The (Mn_{Ga} + Li_{Ga}) complex in gallium nitride (GaN) (charge 0, spin 1, about Cs symmetry, nucleus: Ga with 4 N at 1.92 to 2.00 Å, 3.18 Å from the atom with the most spin, mean of 2 alike) was studied in r2SCAN on HSE06 geometries (remark: the isotropic part lacks core polarization; in a test radical the isotropic part was over 25% off the all-electron value), where its isotropic ⁶⁹Ga hyperfine coupling a equals 36.5 MHz and its axial ⁶⁹Ga hyperfine coupling b (A∥ = a + 2b) equals 2.55 MHz.